First-principles data

r²SCAN+rVV10 gives a Ga atom (bonded to 3 C, and to O of the surface) of intact adsorbed GaMe3 on Mo(110) with one threefold-site O atom per two top-layer Mo atoms (2×1 periodicity) (adsorbed at an areal density of 0.89/nm²) (remark: at best metastable, as a reacted form is lower) a shortest Ga–C bond length of 1.95 Å, a distance from Ga to its farthest bonded C neighbor of 2.14 Å, a gallium–oxygen bond distance to the surface of 2.04 Å and a vertical distance above the highest heavy atom of the adsorbate-free surface of 1.8 Å. r²SCAN+rVV10 predicts that a Ga atom (in C2H6Ga; bonded to 2 C, and to 2 O of the surface) of the adsorbed product of the step O-H* + GaMe3 → O-GaMe2* + CH4 on (0001) face of wurtzite-structure ZnO after hydroxylation, carrying 5.6 OH bridges per nm² (adsorbed at an areal density of 0.92/nm²) (remark: the slab has an unscreened polarization field; the product may have lower forms) has a shortest Ga–C bond length of 1.97 Å, a distance from Ga to its farthest bonded C neighbor of 1.99 Å, a shortest adsorbate–surface Ga–O distance of 1.89 Å, a Ga-O bond length to surface (max) of 1.98 Å and a vertical distance above the highest heavy atom of the adsorbate-free surface of 1.4 Å. r²SCAN+rVV10 predicts that a Ga atom (in C2H6Ga; bonded to 2 C, and to 2 O of the surface) of the adsorbed product of the step O-H* + GaMe3 → O-GaMe2* + CH4 on hydroxylated α-cristobalite SiO2(101) (single silanols, 4.9 OH/nm²) (adsorbed at an areal density of 0.61/nm²) (remark: the product may have lower forms) has a shortest Ga–C bond length of 1.94 Å, a distance from Ga to its farthest bonded C neighbor of 1.95 Å, a shortest adsorbate–surface Ga–O distance of 1.87 Å, a Ga-O bond length to surface (max) of 2.23 Å and a vertical distance above the highest heavy atom of the adsorbate-free surface of 1.0 Å. r²SCAN+rVV10 gives a Ga atom (bonded to 3 C, and to 2 Ni of the surface) of intact adsorbed GaEt3 on clean (010)-oriented NiSi surface (Pnma convention, b shorter than a and c) (adsorbed at an areal density of 0.89/nm²) (remark: the thin slab distorts; the surface is metastable, as it has a lower form; partly dissociated, with a bond stretched by over 18%; at best metastable, as a reacted form is lower) a shortest Ga–C bond length of 1.99 Å, a distance from Ga to its farthest bonded C neighbor of 2.34 Å, a shortest adsorbate–surface Ga–Ni distance of 2.45 Å, a Ga-Ni bond length to surface (max) of 2.56 Å and a vertical distance above the highest heavy atom of the adsorbate-free surface of 2.2 Å. r²SCAN+rVV10 predicts that a Ga atom (in C4H10Ga; bonded to 2 C, and to 3 Ru of the surface) of reacted GaEt3 (split into C4H10Ga (on Ru) and C2H5 (on Ru)) on O(2×2)/Ru(0001) surface with hcp-site O at 1/4 ML coverage (adsorbed at an areal density of 0.99/nm²) (remark: other products may be lower) has a shortest Ga–C bond length of 2.00 Å, a distance from Ga to its farthest bonded C neighbor of 2.01 Å, a shortest adsorbate–surface Ga–Ru distance of 2.62 Å, a Ga-Ru bond length to surface (max) of 2.74 Å and a vertical distance above the highest heavy atom of the adsorbate-free surface of 1.1 Å. r²SCAN+rVV10 predicts that a Ga atom (in C4H10Ga; bonded to 2 C, and to 3 Co of the surface) of reacted GaEt3 (split into C4H10Ga (on Co) and C2H5 (on Co)) on uncovered (0001) face of cobalt (adsorbed at an areal density of 1.19/nm²) (remark: other products may be lower) has a shortest Ga–C bond length of 2.00 Å, a distance from Ga to its farthest bonded C neighbor of 2.01 Å, a shortest adsorbate–surface Ga–Co distance of 2.44 Å, a Ga-Co bond length to surface (max) of 2.68 Å and a vertical distance above the highest heavy atom of the adsorbate-free surface of 2.1 Å. r²SCAN+rVV10 predicts that a Ga atom (in C4H10Ga; bonded to 2 C, and to 2 O of the surface) of reacted GaEt3 (split into C4H10Ga (on Al and O) and C2H5 (on Al)) on bare alpha-Al2O3 (0001) (adsorbed at an areal density of 0.73/nm²) (remark: other products may be lower) has a shortest Ga–C bond length of 1.97 Å, a distance from Ga to its farthest bonded C neighbor of 2.29 Å, a shortest adsorbate–surface Ga–O distance of 1.91 Å, a Ga-O bond length to surface (max) of 1.94 Å and a vertical distance above the highest heavy atom of the adsorbate-free surface of 1.3 Å. r²SCAN+rVV10 gives a Ga atom (bonded to 3 C, and to O of the surface) of intact adsorbed GaEt3 on bare monoclinic HfO2(-111) (coverage 0.76 per nm²) a shortest Ga–C bond length of 1.98 Å, a distance from Ga to its farthest bonded C neighbor of 2.08 Å, a gallium–oxygen bond distance to the surface of 1.94 Å and a vertical distance above the highest heavy atom of the adsorbate-free surface of 1.8 Å.